DFT results

Calculations on hexagonal PbZnSe$_{2}$ (space group P-6m2) with rev-vdW-DF2 yield a formation energy of -0.37 eV per atom.